Formula, Symmetry, Case, Theory, Result
NbSn₂S₆, P3̄m1, -, r²SCAN+rVV10, theoretical band gap 0.00 eV
Ta₂Nb₂MoC₅, R3̄m, "+3% biaxial strain in the (0001) plane, other dimensions held", r2SCAN, density of states within about 0.2 eV of the Fermi level 0.435 states/eV per atom